Calculated properties

| formula | space group | case | method | remark | result |
|---|---|---|---|---|---|
| isolated neutral Cl–Ru diatomic system | - | head-on impact, CM-frame energies, lowest electronic state obtained | scalar-relativistic r²SCAN | not checked against measurements | r_min at 1 eV 1.671 angstrom; r_min at 3 eV 1.607 angstrom; r_min at 10 eV 1.463 angstrom; r_min at 30 eV 1.260 angstrom; r_min at 100 eV 1.011 angstrom; r_min at 300 eV 0.793 angstrom |
| InGaZnO₄ | #10 | Ga-site Os, Ga and Zn ordered in rows, charge +3, spin 1, about Cs symmetry, nucleus: Os with 5 O at 1.76 to 2.06 Å, part of the defect and with the most spin | HSE | transition-metal guests' couplings missed their lab check; much of the isotropic part may be the PAW potential's error; the PAW potential made test molecules' isotropic parts too large; the orbital term is left out, and may be large; the isotropic part lacks core polarization; in a test radical the isotropic part was over 25% off the all-electron value | principal ¹⁸⁹Os hyperfine coupling constant (smallest in magnitude) -229 MHz; intermediate-magnitude principal value of the ¹⁸⁹Os hyperfine tensor -340 MHz; largest-magnitude principal value of the ¹⁸⁹Os hyperfine tensor -342 MHz |
| bare (111) face of copper | - | reaction PhCOOH → C7H5O2* + H* (by O-H scission; PhCOOH = benzoic acid), surface cell area 0.88 nm² | optB88-vdW//r²SCAN+rVV10 | r2SCAN+rVV10 missed its lab check on barriers | ETS − EIS, with the adsorbed state as initial state (IS) 0.85 eV; TS energy relative to separated reactants 0.02 eV |
| Nd-doped zinc-blende GaN (4.17% of cations replaced) | - | fully relaxed, single Ga₄₆Nd₂N₄₈ SQS | r²SCAN+rVV10 | - | effective CN of Ga 4.0; mean bond distance of Ga to its bonded neighbours 1.950 angstrom; effective CN of Nd 4.0; mean bond distance of Nd to its bonded neighbours 2.265 angstrom; effective CN of N 3.9; mean bond distance of N to its bonded neighbours 1.953 angstrom |
| amorphous phase of In-Ga-Zn-O with 10:1:1 cation stoichiometry | - | In atom (bonded to 6 O; 3.20 Å from the defect) at interstitial H (charge +1; as a hydroxyl; nearest metals In at 2.5 Å, In at 2.6 Å, In at 2.6 Å, In at 2.9 Å and In at 3.1 Å) | LAK on r²SCAN geometries | such values missed their lab check, which had only other elements; a learned potential made the glass | C_Q(¹¹⁵In) -135 MHz |
| CH₃I* dissociation to CH₃* + I* on the IrAl(110) surface exposing both Al and Ir | - | - | harmonic transition-state theory on optB88-vdW//rev-vdW-DF2 | the same calculation in rev-vdW-DF2 missed its lab check on barriers | decadic logarithm of the forward rate coefficient in s⁻¹ at 200 °C 4.5; decadic logarithm of the forward rate coefficient in s⁻¹ at 300 °C 6.0; decadic logarithm of the forward rate coefficient in s⁻¹ at 400 °C 7.0; log10 of the reverse reaction rate per site in s⁻¹ at unit coverages and 300 °C -3.8; log10 γ at 300 °C, γ = reaction probability per gas-surface collision -1.9 |
| Mo | #229 | fully relaxed (110)[11̄1] shear deformation | r²SCAN | - | shear component of the Cauchy stress at an imposed shear strain of 18.8% 16.4 GPa; shear component of the Cauchy stress at an imposed shear strain of 21% 16.1 GPa; shear component of the Cauchy stress at an imposed shear strain of 24.5% 14.8 GPa |
| model 2 of the a-SiO₂/a-InGaZnO₄ interface with a nearby oxygen vacancy | - | z = 3.2 Å into amorphous InGaZnO₄, with z = 0 at interface 1 | HISS | one site in one model; a metastable level in HSE06; the glass itself may hold the carrier; the same calculation in HSE06 missed its lab check | +1/0 CTL referenced to the VBM of amorphous InGaZnO₄ 2.64 eV |
| amorphous SiO₂ with 4.1 OH/nm² | - | reaction O-H* + HfCpCl3 → O-Hf(C5H5)Cl2* + HCl (HfCpCl3 = trichloro(cyclopentadienyl)hafnium) at a full inhibitor layer of (dimethylamino)trimethylsilane (bound by SiMe3(NMe2) + H* → SiC3H9* + C2H7N; 2.8 per nm²), 1.45 nm² slab cell, gas phase at 10 Pa | transition-state theory on HSE06-D3(BJ)//r²SCAN+rVV10 | not checked against measurements; one patch of a glass that a learned potential made; the slab has a lower form; with estimated vibrations | common logarithm of the forward reaction rate coefficient (per second, from the adsorbed state) at 250 °C -9.0 |
| Cl on O's site in amorphous In-Ga-Zn oxide (In:Ga:Zn = 3:2:1) | - | at an O site originally bonded to Zn at 2.01 Å, In at 2.04 Å, In at 2.10 Å | HSE06 (relaxed in HSE06) | a learned potential made the glass; not checked against measurements; one site in one model; the ion has left its site, so it's more like an interstitial near a neutral vacancy | charge-state transition level (+1/-1) under the CBM -0.63 eV |
| Si(CH₃)₂* fragmentation step giving SiCH₃* + CH₃* on an Co(0001) slab | - | - | RPBE//rev-vdW-DF2 | - | reaction barrier measured from the adsorbed reactant 0.69 eV |
| a-ZrSiO₄ | - | reaction Si-O + H2O → Si-OH + H-O of one molecule with one Si-O bond, for cleavage of one typical Si–O bond of length 1.67 Å, Si center bound to 4 O, departing O bound to 1 Si and 2 Zr, angles at O of 126° and 129° to the bond | r²SCAN+rVV10 | a learned potential made the glass; other bonds change too; the attacked bond doesn't fully break | zero-point vibrational energy (ZPVE) correction to the saddle-point energy relative to the free molecule and the gas-free glass -0.01 eV; zero-point vibrational energy correction to the reaction energy (isolated molecule and bare glass as reactants) 0.13 eV |
| fourth transition state in the aqueous cleavage of the Si-O bond of Si(OH)2-O in the ring Si(OH)2O(Si(OH)2O)3 (a cluster model of SiO2) by HF | - | 3 further explicit waters, etchant at 1 mol/L, associative path; at this point: Si-O breaks | ωB97M-V/SMD//B3LYP-D4 | - | Wiberg index of the scissile Si–O bond to the leaving group 0.20; intrinsic atomic orbital (IAO) charge on the Si center 1.96 e; intrinsic atomic orbital (IAO) charge of the departing oxygen -0.87 e |
| short-circuited Au(001)/BaTiO₃(001)/Au(001) capacitor with a tetragonal P4mm film | - | 16 cation planes thick, ending in TiO2 below and BaO above, fcc Au strained to fit the film, abrupt single-domain model, polarized toward the top interface | HSE06 band edges on the r²SCAN+rVV10 line-up | this method missed its lab check; sensitive to the k-mesh; a band edge is near the Fermi level in r2SCAN+rVV10, so carriers may spill into the film | electron Schottky barrier height with polarization pointing away from the interface 0.60 eV; electron barrier Φe at the interface with positive bound polarization charge 0.76 eV; p-type SBH (polarization away from the interface) 2.74 eV; hole injection barrier at the electrode to which the polarization points 2.58 eV |
| amorphous TiO₂ with 4.1 OH/nm² | - | reaction C4H12NOSi* + H2 → C4H13NOSi + H* at a full inhibitor layer of bis(dimethylamino)dimethylsilane (bound by SiMe2(NMe2)2 + H* → SiC4H12N* + C2H7N; 2.0 per nm²), 1.46 nm² slab cell, gas phase at 10 Pa | transition-state theory on r²SCAN+rVV10 | this method missed its lab check on layers' densities and losses; one patch of a glass that a learned potential made; the loss may only thin the layer | log10 of the site-normalised net rate (s⁻¹) at 150 °C, parallel reactions not considered -21.5; log10 of the site-normalised net rate (s⁻¹) at 250 °C, parallel reactions not considered -15.6; log10 of the site-normalised net rate (s⁻¹) at 350 °C, parallel reactions not considered -11.7; log10 of the site-normalised net rate (s⁻¹) at 450 °C, parallel reactions not considered -9.1 |
| one added water molecule (whole or as two hydroxyls) in amorphous In-Ga oxide (In:Ga = 1:1) | - | Fermi level at the conduction band minimum, against water vapour | r²SCAN | a learned potential made the glass; not checked against measurements, and a related check on crystals missed; without dispersion | standard deviation over sites beside voids of the formation energy (charge 0, as two hydroxyls) 0.21 eV; standard deviation over sites beside voids of the formation energy (charge 0, as a whole molecule) 0.29 eV |
| the reaction SiHF* → SiH* + F* on Mo/Si-terminated tetragonal MoSi2(110) | - | - | RPBE//rev-vdW-DF2 | - | reaction barrier measured from the adsorbed reactant 0.87 eV |
| a single Ru adatom on W(110) with Cu in a quarter of its top layer | - | - | r²SCAN+rVV10 | this method missed its lab check on metal adatoms; the added element's arrangement is assumed | Eb of the adatom relative to the free atom (negative = bound) -6.669 eV |
| isolated neutral Ni–Cs diatomic system | - | lowest-lying state found, classical elastic scattering, repulsive part of the interaction, vs. relative kinetic energy | scalar-relativistic CCSD(T) | not checked against measurements; less sure, as one determinant describes the pair poorly | momentum-transfer cross section at 100 eV 4.28 Å²; momentum-transfer cross section at 300 eV 2.78 Å²; momentum-transfer cross section at 1000 eV 1.57 Å²; momentum-transfer cross section at 3000 eV 0.830 Å² |
| amorphous AlF₃ | - | reaction Al* + 3 F* + 2 SiBr4(g) → Al vacancy + AlFBr2(g) + 2 SiFBr3(g) at a top Al atom (originally bonded to 5 F), 1.39 nm² supercell | rev-vdW-DF2//r²SCAN+rVV10 | r2SCAN+rVV10 missed its lab check on which materials etch; one site of one small amorphous model | overall ΔE per removed atom 3.22 eV |
| H-passivated Ge(100)-2×1 with each dimer atom bonded to one H | - | SiH2Cl2 adsorbed, surface cell area 1.28 nm² | r²SCAN+rVV10 | - | closest Si···H contact, Si of the molecule to H of the surface 2.96 angstrom |
| P42/nmc ZrO₂ with 6.25 cation% Ce layered plane by plane into adjacent cation planes normal to the polar phase's b-axis | - | fully relaxed Zr₃₀Ce₂O₆₄ supercell | r²SCAN+rVV10 | - | mean Born effective charge on Ce atoms 5.40 e; mean Born effective charge on Zr atoms 5.48 e; mean Born effective charge on O atoms -2.74 e |
| splitting of adsorbed TaF₂ into adsorbed TaF and one fluorine adatom on the nitrogen-terminated (101̄1) plane of epsilon-phase TaN | - | - | RPBE//rev-vdW-DF2 | - | reaction barrier measured from the adsorbed reactant 0.59 eV |
| adsorbate-free Rh (111) facet | - | S atom (bonded to H and C, and to 2 Rh of the surface) of intact adsorbed EtSH, adsorbed at an areal density of 1.01/nm² | r²SCAN ΔSCF on r²SCAN+rVV10 geometries | its lab check passed, but had no case like this; at best metastable, as a reacted form is lower | sulfur 2p3/2 electron binding energy below the Fermi level after calibration against a single experimental peak 164.06 eV |
| amorphous phase of In-Ga-Zn-O with 5:1:6 cation stoichiometry | - | Zn atom (bonded to 3 O; to 4 O without the defect; 3.64 Å from the defect) at interstitial H (charge -1; as H on metal; nearest metals Zn at 1.7 Å, In at 2.0 Å, In at 2.8 Å, In at 3.0 Å and Zn at 3.1 Å) | HSE06 on r²SCAN geometries | such values missed their lab check; a learned potential made the glass; usually not the lowest form at this charge | ⁶⁷Zn quadrupolar coupling constant C_Q 45.1 MHz |
| the gas-phase reaction NH3 + cyclo[CH2SiH2CH2SiH2] → CH3SiH2CH2SiH2NH2 | - | second reactant: a molecular model of a carbosilane ring of two Si; surface modeled: a low-k organosilicate | ωB97M-V//ωB97X-D3(BJ) | - | Eckart tunnelling correction κ for the highest-energy TS at 100 °C 1.1; Eckart tunnelling correction κ for the highest-energy TS at 200 °C 1.1; Eckart tunnelling correction κ for the highest-energy TS at 300 °C 1; Eckart tunnelling correction κ for the highest-energy TS at 400 °C 1 |
| a-SiN:H with 20 at.% H (Si₄₄N₆₂H₂₆ model) | - | reaction Si-N + NH3 → Si-NH2 + H-N of one molecule with one Si-N bond, for the bond that gave the lowest TS in the search | PBE0-D3(BJ) on r²SCAN+rVV10 geometries | barely checked against measurements; the glass is a bond-switching model; probably about 0.2 eV too low, to judge by coupled cluster on molecules | transition-state energy above the molecule's lowest state beside the bond 0.64 eV |
| amorphous In-Ga-Zn oxide (In:Ga:Zn = 4:1:1) | - | O atom (bonded to 3 In and 1 Zn; 2.44 Å from the defect) at an O vacancy (charge +2; the missing O was bonded to 3 In and 1 Zn; nearest metals In at 2.4 Å, In at 2.6 Å, Zn at 2.6 Å, In at 2.7 Å and In at 3.3 Å) | LAK on r²SCAN geometries | such values missed their lab check; a learned potential made the glass | electric quadrupole coupling constant C_Q of the O-17 nucleus 2.21 MHz |
| amorphous indium zinc oxide with an atomic In:Zn ratio of 1:3 | - | O atom (bonded to 1 In and 3 Zn at 1.96 to 2.43 Å), quenched structure 3, no defects | LAK on r²SCAN geometries | such values missed their lab check; a learned potential made the glass; the sign means little, as η is near 1 | electric quadrupole coupling constant C_Q of the O-17 nucleus -3.23 MHz |
| beta-Si3N4 | P63/m | Ce on Si's site, with the pure elements as reservoirs | r²SCAN with HSE06 band edges | not converged with the cell's size; not checked against measurements | formation energy for EF in the middle of the band gap 2.94 eV; most stable charge state with the Fermi level at midgap 0.00 e |
| surface reaction HfNBr₂_ads → HfBr₂_ads + N_ads on HfN(100) terminated by both Hf and N atoms | - | - | RPBE//rev-vdW-DF2 | this method puts whole depositions too far uphill; the program warned about an electronic state | energy of reaction with all species adsorbed separately 2.43 eV |
| pristine (100) surface of TiN | - | reaction SiH3(nBu) → SiH2(nBu)* + H* (SiH3(nBu) = butylsilane), surface cell area 1.16 nm² | RPBE//r²SCAN+rVV10 | r2SCAN+rVV10 missed its lab check on barriers | ETS − EIS, with the adsorbed state as initial state (IS) 0.79 eV; TS energy relative to separated reactants 1.32 eV |